PBEsol gives MgZr6Bi2 in P-62m (remark: without LO-TO splitting) a maximum zone-center phonon frequency (no LO-TO splitting) of 391 cm-1.
PBEsol gives thortveitite-type cobalt(II) pyroarsenate (remark: doubtful: it relaxed to a cell whose proportions differ from the given one's by over 8%; without LO-TO splitting) a maximum zone-center phonon frequency (no LO-TO splitting) of 911 cm-1.
MACE-MPA-0 (machine-learned potential) predicts that Ba2OHI in C2/m (remark: without LO-TO splitting) has a maximum zone-center phonon frequency (no LO-TO splitting) of 832 cm-1.
MACE-MPA-0 (machine-learned potential) gives In2Au2Sn in P-3m1 (remark: without LO-TO splitting) a maximum zone-center phonon frequency (no LO-TO splitting) of 121 cm-1.
PET-OMat-S (machine-learned potential) gives HfCo4Ge6 in I-42m (remark: without LO-TO splitting) a maximum zone-center phonon frequency (no LO-TO splitting) of 324 cm-1.
PBEsol predicts that V4ZnAlC2 in P-6m2 (remark: without LO-TO splitting) has a maximum zone-center phonon frequency (no LO-TO splitting) of 735 cm-1.
PBEsol gives FrAlGe in P4/nmm (remark: without LO-TO splitting) a maximum zone-center phonon frequency (no LO-TO splitting) of 303 cm-1.
SevenNet-0 (machine-learned potential) gives La3Ti2N6 in I4/mmm (remark: without LO-TO splitting) a maximum zone-center phonon frequency (no LO-TO splitting) of 732 cm-1.